monoclinic HfO₂, oxygen-site sulfur, O site in a shell of 3 Hf, mean radius 2.08 Å, charge states +2 and +1 with net moments of 0 μB and 1 μB respectively
functional: DFT (r2SCAN)
remark: it has rearranged away from the named sites; one charge is never the lowest (negative U)
ΔQ (+2/+1): 4.50 amu^½ Å
largest single-atom relaxation between charge states +2 and +1: 0.42 Å